| Crystal | Case | Method | Remark | Initial-state O 1s binding energy relative to the average for oxygen in the defect-free film [eV] | O 1s binding energy shift in the initial-state approximation, relative to the same atom without the defect [eV] |
|---|---|---|---|---|---|
| amorphous oxide of Ga and Zn in the atomic ratio 2:1 | O atom (bonded to 3 Ga; 2.53 Å from the defect) at interstitial H (charge -1; as H on metal; nearest metals Ga at 1.7 Å, Ga at 1.8 Å, Ga at 3.2 Å, Ga at 3.3 Å and Ga at 3.6 Å) | DFT-r2SCAN | not checked against measurements; a learned potential made the glass; usually not the lowest form at this charge; includes a lasting rearrangement of the glass; without the cell's charged background, about 0.2 eV higher per unit of positive charge; with the core hole its sign may differ | 0.28 | -0.35 |